Calculated properties

PBEsol predicts that a (010) slab of lanthanum nickel antimonide (La<sub>2</sub>NiSb) (space group Pnma) (slab thickness = 11.2 Å) has a specific surface energy of 1.1 J m-2.
PBEsol predicts that a (110) slab of zirconium tin telluride (ZrSnTe<sub>4</sub>) (space group Imma) (slab thickness = 8.4 Å) has a specific surface energy of 0.3 J m-2.
PBEsol gives the (10-10) surface of La2Pd6Zn (space group P-3m1) (9.9 Å film) a specific surface energy of 1.5 J m-2.
r²SCAN+rVV10 predicts that the (10-10) surface of ZrNiGe (space group P63mc) (10.6 Å film) has a specific surface energy of 2.6 J m-2.
HSE06 predicts that the (110) surface of TaPd (space group P4/mmm) (3.9 Å film) (remark: doubtful: it includes the strain energy of another functional's geometry) has a specific surface energy of 2.4 J m-2.
r2SCAN predicts that a (001) slab of magnesium zirconium antimonide (MgZrSb) (space group I4/mmm) (slab thickness = 7.4 Å) has a specific surface energy of 0.6 J m-2.
r2SCAN gives a (110) slab of strontium calcium silicide (SrCaSi) (space group F-43m) (slab thickness = 5.2 Å) a specific surface energy of 0.6 J m-2.
r²SCAN+SOC predicts that a (0001) slab of palladium tin selenide (Pd<sub>2</sub>SnSe<sub>3</sub>) (space group P-3m1) (slab thickness = 15.0 Å) (remark: doubtful: it includes the strain energy of another functional's geometry) has a specific surface energy of 0.3 J m-2.